Calculated properties

When solid Mg2(dmamp)2(acac)2 (molecular crystal, space group P-1, 1 formula unit per primitive cell) is calculated with PBE0-D4//rev-vdW-DF2 (remark: the same calculation in rev-vdW-DF2 missed its lab check on differences between like compounds; melting and decomposition are ignored; this method overstates metal-organics' vapor pressures, on average over tenfold), the log₁₀[p_vap(25 °C)/Pa] is -1.5. We ran r2SCAN-D4//rev-vdW-DF2 on crystalline Sc(acac)3 (molecular crystal, space group Pbca, 8 formula units per primitive cell, hypothetical packing copied from the V analogue) (remark: the same calculation in rev-vdW-DF2 missed its lab check on differences between like compounds; melting and decomposition are ignored; this method overstates metal-organics' vapor pressures, on average over tenfold) and found that its log₁₀[p_vap(25 °C)/Pa] is -2.9, its log₁₀[p_vap(75 °C)/Pa] is 0.3, its log₁₀[p_vap(125 °C)/Pa] is 2.7 and its log₁₀[p_vap(175 °C)/Pa] is 4.6. When solid Pd(C8H5F3NO)2 (C8H5F3NO has SMILES [O-]C(=Cc1ccccn1)C(F)(F)F) (molecular crystal, sp. gr. P-1, Z(primitive) = 2) is calculated with r2SCAN-D4//rev-vdW-DF2 (remark: the same calculation in rev-vdW-DF2 missed its lab check on differences between like compounds; melting and decomposition are ignored; this method overstates metal-organics' vapor pressures, on average over tenfold; a very soft mode may overstate the entropy and pressure), the log₁₀[p_vap(25 °C)/Pa] is -6.8, the log₁₀[p_vap(150 °C)/Pa] is 0.5, the log₁₀[p_vap(200 °C)/Pa] is 2.4, the log₁₀[p_vap(250 °C)/Pa] is 3.9 and the T_subl at p_sat = 1 Torr is 465 K. When solid Au(C12H27P)(C6H9) (C12H27P has SMILES CC(C)(C)P(C(C)(C)C)C(C)(C)C, C6H9 has SMILES [C-]#CC(C)(C)C) (molecular crystal, C₂ᵥ⁹ (Pna2₁), Z = 4) is calculated with r2SCAN+rVV10//rev-vdW-DF2 (remark: the same calculation in rev-vdW-DF2 missed its lab check on differences between like compounds; melting and decomposition are ignored; a very soft mode may overstate the entropy and pressure), the log₁₀[p_vap(25 °C)/Pa] is -8.0, the log₁₀[p_vap(150 °C)/Pa] is -0.4, the log₁₀[p_vap(200 °C)/Pa] is 1.4, the log₁₀[p_vap(250 °C)/Pa] is 3.0 and the T_subl at p_sat = 1 Torr is 494 K. When solid Zn2(C17H32N3)2(Et)2 (C17H32N3 has SMILES CCN(CC)C(=NC1CCCCC1)[N-]C1CCCCC1) (molecular crystal, space group P-1) is calculated with r2SCAN-D4//rev-vdW-DF2 (remark: the same calculation in rev-vdW-DF2 missed its lab check on differences between like compounds; melting and decomposition are ignored; this method overstates metal-organics' vapor pressures, on average over tenfold; a very soft mode may overstate the entropy and pressure), the log₁₀[p_vap(25 °C)/Pa] is -5.6, the log₁₀[p_vap(125 °C)/Pa] is 1.1, the log₁₀[p_vap(175 °C)/Pa] is 3.3, the log₁₀[p_vap(225 °C)/Pa] is 5.1 and the T_subl at p_sat = 1 Torr is 420 K. When solid Cr(C6H6FN)(CO)3 (C6H6FN has SMILES Nc1ccc(F)cc1) (molecular crystal, space group Pnma, Z = 4) is calculated with r2SCAN+rVV10//rev-vdW-DF2 (remark: the same calculation in rev-vdW-DF2 missed its lab check on differences between like compounds; melting and decomposition are ignored; a very soft mode may overstate the entropy and pressure), the log₁₀[p_vap(25 °C)/Pa] is -6.3, the log₁₀[p_vap(100 °C)/Pa] is -1.7, the log₁₀[p_vap(150 °C)/Pa] is 0.5, the log₁₀[p_vap(200 °C)/Pa] is 2.2 and the T_subl at p_sat = 1 Torr is 472 K. We ran r2SCAN-D4//rev-vdW-DF2 on solid Ti2(iPr-amd)2Cl6 (molecular crystal, space group P21/c, 2 formula units per primitive cell) (remark: the same calculation in rev-vdW-DF2 missed its lab check on differences between like compounds; melting and decomposition are ignored; this method overstates metal-organics' vapor pressures, on average over tenfold) and found that its log₁₀[p_vap(25 °C)/Pa] is -0.5, its log₁₀[p_vap(75 °C)/Pa] is 2.1, its log₁₀[p_vap(125 °C)/Pa] is 4.1, its log₁₀[p_vap(175 °C)/Pa] is 5.6 and its T_subl at p_sat = 1 Torr is 348 K. We ran r2SCAN+rVV10//rev-vdW-DF2 on solid Ti2(C6H15NSi)2(NMe2)4 (C6H15NSi has SMILES CC[Si]([N-2])(CC)CC) (molecular crystal, space group P21/c, 2 formula units per primitive cell) (remark: the same calculation in rev-vdW-DF2 missed its lab check on differences between like compounds; melting and decomposition are ignored) and found that its log₁₀[p_vap(200 °C)/Pa] is 0.4 and its log₁₀[p_vap(250 °C)/Pa] is 1.9. When solid Sn(C7H5O2)2(Me)2 (C7H5O2 has SMILES O=c1cccccc1[O-]) (molecular crystal, sp. gr. P21/c, Z(primitive) = 4) is calculated with r2SCAN+rVV10//rev-vdW-DF2 (remark: the same calculation in rev-vdW-DF2 missed its lab check on differences between like compounds; melting and decomposition are ignored), the log₁₀[p_vap(25 °C)/Pa] is -6.6, the log₁₀[p_vap(125 °C)/Pa] is -0.5, the log₁₀[p_vap(175 °C)/Pa] is 1.5, the log₁₀[p_vap(225 °C)/Pa] is 3.1 and the T_subl at p_sat = 1 Torr is 466 K. When solid Cr(C7H5F3)(C7H5N) (C7H5F3 has SMILES FC(F)(F)c1ccccc1, C7H5N has SMILES N#Cc1ccccc1) (molecular crystal, space group P21/c, 4 formula units per primitive cell) is calculated with rev-vdW-DF2 (remark: this method missed its lab check on differences between like compounds; melting and decomposition are ignored; this method overstates metal-organics' vapor pressures, on average over tenfold; this functional's sublimation energies depend on the pseudopotentials), the log₁₀[p_vap(25 °C)/Pa] is -2.9, the log₁₀[p_vap(75 °C)/Pa] is -0.2, the log₁₀[p_vap(125 °C)/Pa] is 1.9, the log₁₀[p_vap(175 °C)/Pa] is 3.4 and the T_subl at p_sat = 1 Torr is 406 K. When solid Gd(thd)3(bipy) (hypothetical P-1 molecular crystal with 2 formula units in the primitive cell, packing taken from the Dy analog) is calculated with PBE0-D4//rev-vdW-DF2 (remark: the same calculation in rev-vdW-DF2 missed its lab check on differences between like compounds; melting and decomposition are ignored; this method overstates metal-organics' vapor pressures, on average over tenfold), the log₁₀[p_vap(25 °C)/Pa] is -7.1, the log₁₀[p_vap(200 °C)/Pa] is 4.0, the log₁₀[p_vap(250 °C)/Pa] is 5.8, the log₁₀[p_vap(300 °C)/Pa] is 7.2 and the T_subl at p_sat = 1 Torr is 431 K. We ran PBE0-D4//rev-vdW-DF2 on solid Pt(C9H5F5NO)2 (C9H5F5NO has SMILES [O-]C(=Cc1ccccn1)C(F)(F)C(F)(F)F) (molecular crystal, space group P21/c, 2 formula units per primitive cell, hypothetical packing copied from the Pd analogue) (remark: the same calculation in rev-vdW-DF2 missed its lab check on differences between like compounds; melting and decomposition are ignored; this method overstates metal-organics' vapor pressures, on average over tenfold) and found that its log₁₀[p_vap(25 °C)/Pa] is -6.1, its log₁₀[p_vap(150 °C)/Pa] is 1.3, its log₁₀[p_vap(200 °C)/Pa] is 3.2, its log₁₀[p_vap(250 °C)/Pa] is 4.7 and its T_subl at p_sat = 1 Torr is 444 K. When solid Al2(OSiMe3)2Cl4 (molecular crystal, sp. gr. P21/c, Z(primitive) = 2) is calculated with rev-vdW-DF2 (remark: this method missed its lab check on differences between like compounds; melting and decomposition are ignored; this method overstates metal-organics' vapor pressures, on average over tenfold; this functional's sublimation energies depend on the pseudopotentials), the log₁₀[p_vap(25 °C)/Pa] is -1.8, the log₁₀[p_vap(50 °C)/Pa] is -0.3 and the log₁₀[p_vap(100 °C)/Pa] is 2.0. When solid C4ClF10Sb (SMILES FC(F)(F)[C](F)(F)[Sb]([Cl])[C](F)(F)C(F)(F)F) (molecular crystal, space group P21/c, 4 formula units per primitive cell) is calculated with r2SCAN-D4//rev-vdW-DF2 (remark: the same calculation in rev-vdW-DF2 missed its lab check on differences between like compounds; melting and decomposition are ignored; the crystal's bond lengths may be wrong, to judge by measurements), the log₁₀[p_vap(-50 °C)/Pa] is 0.6, the log₁₀[p_vap(0 °C)/Pa] is 3.5, the log₁₀[p_vap(25 °C)/Pa] is 4.6, the log₁₀[p_vap(50 °C)/Pa] is 5.6 and the T_subl at p_sat = 1 Torr is 247 K. When Fe(C7H4F6P)2 as a crystalline solid (molecular crystal, sp. gr. C2/c, Z(primitive) = 2) is calculated with r2SCAN-D4//rev-vdW-DF2 (remark: the same calculation in rev-vdW-DF2 missed its lab check on differences between like compounds; melting and decomposition are ignored; this method overstates metal-organics' vapor pressures, on average over tenfold), the log₁₀[p_vap(25 °C)/Pa] is -0.3, the log₁₀[p_vap(50 °C)/Pa] is 1.0, the log₁₀[p_vap(100 °C)/Pa] is 3.2, the log₁₀[p_vap(150 °C)/Pa] is 4.9 and the T_subl at p_sat = 1 Torr is 346 K. We ran r2SCAN+rVV10//rev-vdW-DF2 on solid Bi(C3HF6O)3(py)2 (C3HF6O has SMILES [O-]C(C(F)(F)F)C(F)(F)F) (molecular solid, SG P32, 3 f.u./primitive cell) (remark: the same calculation in rev-vdW-DF2 missed its lab check on differences between like compounds; melting and decomposition are ignored; a very soft mode may overstate the entropy and pressure) and found that its log₁₀[p_vap(25 °C)/Pa] is -10.4, its log₁₀[p_vap(125 °C)/Pa] is -2.7, its log₁₀[p_vap(175 °C)/Pa] is -0.1, its log₁₀[p_vap(225 °C)/Pa] is 1.9 and its T_subl at p_sat = 1 Torr is 504 K. When solid Ga2(C5H9O2)2(C4H9)4 (C5H9O2 has SMILES [O-]CC1CCCO1, C4H9 has SMILES [CH2-]C(C)C) (hypothetical molecular solid isotypic with the aluminum analogue, P-1, Z(primitive) = 1) is calculated with r2SCAN-D4//rev-vdW-DF2 (remark: the same calculation in rev-vdW-DF2 missed its lab check on differences between like compounds; melting and decomposition are ignored; this method overstates metal-organics' vapor pressures, on average over tenfold), the log₁₀[p_vap(25 °C)/Pa] is -5.2, the log₁₀[p_vap(150 °C)/Pa] is 2.5, the log₁₀[p_vap(200 °C)/Pa] is 4.4, the log₁₀[p_vap(250 °C)/Pa] is 5.9 and the T_subl at p_sat = 1 Torr is 416 K. We ran r2SCAN+rVV10//rev-vdW-DF2 on solid Ni(C9H21Si2)2 (C9H21Si2 has SMILES C[Si](C)(C)C=C[CH-][Si](C)(C)C) (molecular crystal, space group P-1) (remark: the same calculation in rev-vdW-DF2 missed its lab check on differences between like compounds; melting and decomposition are ignored) and found that its log₁₀[p_vap(25 °C)/Pa] is -3.7, its log₁₀[p_vap(100 °C)/Pa] is 0.5, its log₁₀[p_vap(150 °C)/Pa] is 2.5, its log₁₀[p_vap(200 °C)/Pa] is 4.0 and its T_subl at p_sat = 1 Torr is 413 K. When solid Fe(C8H7F3NOS)2 (C8H7F3NOS has SMILES Cc1nc(C=C([O-])C(F)(F)F)sc1C) (molecular crystal, sp. gr. C2/c, Z(primitive) = 4) is calculated with r2SCAN+rVV10//rev-vdW-DF2 (remark: the same calculation in rev-vdW-DF2 missed its lab check on differences between like compounds; melting and decomposition are ignored), the log₁₀[p_vap(25 °C)/Pa] is -10.7, the log₁₀[p_vap(150 °C)/Pa] is -1.9, the log₁₀[p_vap(200 °C)/Pa] is 0.4, the log₁₀[p_vap(250 °C)/Pa] is 2.1 and the T_subl at p_sat = 1 Torr is 523 K. We ran r2SCAN-D4//rev-vdW-DF2 on solid Pd(C10H5F7NO)2 (C10H5F7NO has SMILES [O-]C(=Cc1ccccn1)C(F)(F)C(F)(F)C(F)(F)F) (molecular crystal, space group P21/c, 2 formula units per primitive cell) (remark: the same calculation in rev-vdW-DF2 missed its lab check on differences between like compounds; melting and decomposition are ignored; this method overstates metal-organics' vapor pressures, on average over tenfold; a very soft mode may overstate the entropy and pressure) and found that its log₁₀[p_vap(25 °C)/Pa] is -8.1, its log₁₀[p_vap(175 °C)/Pa] is 0.9, its log₁₀[p_vap(225 °C)/Pa] is 2.7, its log₁₀[p_vap(275 °C)/Pa] is 4.1 and its T_subl at p_sat = 1 Torr is 482 K. We ran PBE0-D4//rev-vdW-DF2 on solid Sn3(Me)6S3 (molecular solid, SG P43212, 4 f.u./primitive cell) (remark: the same calculation in rev-vdW-DF2 missed its lab check on differences between like compounds; melting and decomposition are ignored; this method overstates metal-organics' vapor pressures, on average over tenfold) and found that its log₁₀[p_vap(25 °C)/Pa] is -2.8, its log₁₀[p_vap(75 °C)/Pa] is 0.1, its log₁₀[p_vap(125 °C)/Pa] is 2.3, its log₁₀[p_vap(175 °C)/Pa] is 3.9 and its T_subl at p_sat = 1 Torr is 394 K. When Ti(C5H4ᵗBu)2Cl2 in the solid state (molecular solid, SG P212121, 4 f.u./primitive cell) is calculated with r2SCAN+rVV10//rev-vdW-DF2 (remark: the same calculation in rev-vdW-DF2 missed its lab check on differences between like compounds; melting and decomposition are ignored), the log₁₀[p_vap(25 °C)/Pa] is -8.5, the log₁₀[p_vap(200 °C)/Pa] is 0.7, the log₁₀[p_vap(250 °C)/Pa] is 2.2, the log₁₀[p_vap(300 °C)/Pa] is 3.4 and the T_subl at p_sat = 1 Torr is 522 K. When solid Fe(C13H9)(C5H5) (C13H9 has SMILES c1ccc2c(c1)cc1cccc[c-]12) (molecular crystal, space group Cmc21, 2 formula units per primitive cell) is calculated with r2SCAN-D4//rev-vdW-DF2 (remark: the same calculation in rev-vdW-DF2 missed its lab check on differences between like compounds; melting and decomposition are ignored; this method overstates metal-organics' vapor pressures, on average over tenfold; a very soft mode may overstate the entropy and pressure), the log₁₀[p_vap(25 °C)/Pa] is -1.0, the log₁₀[p_vap(75 °C)/Pa] is 1.4, the log₁₀[p_vap(125 °C)/Pa] is 3.2, the log₁₀[p_vap(175 °C)/Pa] is 4.6 and the T_subl at p_sat = 1 Torr is 366 K. We ran r2SCAN+rVV10//rev-vdW-DF2 on Os3(CO)10ClH as a crystalline solid (molecular crystal, sp. gr. P-1, Z(primitive) = 2) (remark: the same calculation in rev-vdW-DF2 missed its lab check on differences between like compounds; melting and decomposition are ignored) and found that its log₁₀[p_vap(0 °C)/Pa] is -3.9, its log₁₀[p_vap(25 °C)/Pa] is -2.1, its log₁₀[p_vap(50 °C)/Pa] is -0.5, its log₁₀[p_vap(100 °C)/Pa] is 2.0 and its T_subl at p_sat = 1 Torr is 377 K.